An Al atom occupying a Si lattice site in β-Si3N4 was studied in DD-RSH-CAM, where its distance from the Al atom to its nearest neighbour, N (charge 0) equals 1.81 Å, its displacement of the Al atom from the lattice site (charge 0) equals 0.10 Å, its distance from the Al atom to its nearest neighbour, N (charge -1) equals 1.83 Å and its displacement of the Al atom from the lattice site (charge -1) equals 0.02 Å.
Mo5As4 [I4/m] (r2SCAN structure) was studied in PBEsol + Boltzmann transport with a constant relaxation time (remark: the same calculation in r2SCAN missed its lab check on Hall coefficients for a constant mean free path; a component's sign depends on the scattering that is assumed; so anisotropic that a polycrystal's value can lie far from the mean), where its ordinary weak-field Hall coefficient at 295 K (negative if electron-like) (field along a) equals -3.58 ×10⁻¹⁰ m³/C, its ordinary weak-field Hall coefficient at 295 K (negative if electron-like) (field along c) equals -2.53 ×10⁻¹⁰ m³/C and its ordinary weak-field Hall coefficient at 295 K (negative if electron-like) (averaged over directions) equals -3.23 ×10⁻¹⁰ m³/C.
The reaction Hf* + 4 F* + 4 SiBr4(g) → Hf vacancy + HfBr4(g) + 4 SiFBr3(g) at a top Hf atom (originally bonded to already come out onto the surface, 6.3 Å from its site, and has 6 F) on fluorinated m-HfO2(-111), F areal density 18.3 × 10¹⁴ cm⁻² (in a rebuilt form of the surface, 1.31 nm² cell) was studied in HSE06-D3(BJ)//r2SCAN+rVV10 (remark: r2SCAN+rVV10 missed its lab check on which materials etch; the surface has many rebuilt forms, and lower ones may exist; the surface is metastable, as it has a lower form), where its overall reaction energy per atom removed equals 1.44 eV.
a single Ru adatom on Cu(100) with a quarter monolayer of Cl was studied in r2SCAN+rVV10 (remark: the added element's arrangement is assumed), where its distance to the nearest Cl atom (at the easiest hop's saddle) equals 2.35 Å, its height above the clean surface's outermost atom (at the easiest hop's saddle) equals -0.01 Å, its Bader charge (at the easiest hop's saddle) equals 0.29 e and its magnitude of its Hirshfeld spin moment (at the easiest hop's saddle) equals 2.21 μB.
zinc blende Al0.67Sc0.33N with P on 8.33% of the anion sites (stress-free, one quasi-random Al32Sc16P4N44 cell) was studied in DFT-LDA (remark: not checked against measurements), where its energy relative to the wurtzite phase equals 105.8 meV per formula unit.
Within ωB97M-V//ωB97X-D3(BJ), the gas-phase dissociation InBr3(OMe2)⁻ (in loosely held pieces) → InBr2(OMe2) + Br⁻ (remark: not checked against measurements) is found to have a dissociation energy at 0 K of 1.81 eV.
Within r2SCAN+rVV10, the reaction SiH3* → SiH* + H2(g) (elimination from an adsorbed fragment; the group's H leaves with one of its own H atoms) at two bonded surface atoms (Ge-SiH3 and Ge-H) on Ge(110) surface with its remaining dangling bonds terminated by H (1.36 nm² cell) (remark: the saddle covers only part of the step) is found to have a zero-point correction to the activation barrier of -0.11 eV.
the gas-phase reaction Y(OtBu)3 + NH3 → Y(NH2)(OtBu)2 + tBuOH was studied in ωB97M-V//PBE0-D3(BJ) (remark: not checked against measurements; the saddle lies below the separated products; the reactants first form a complex; the barrier from the reactants' complex may be much higher), where its activation enthalpy at 298 K (one step, from separated reactants) equals -31.9 kJ/mol, its Gibbs energy of activation at 298 K and 1 bar (one step, from separated reactants) equals 21 kJ/mol, its Gibbs energy of activation at 500 K and 1 bar (one step, from separated reactants) equals 57 kJ/mol and its Gibbs energy of activation at 700 K and 1 bar (one step, from separated reactants) equals 93 kJ/mol.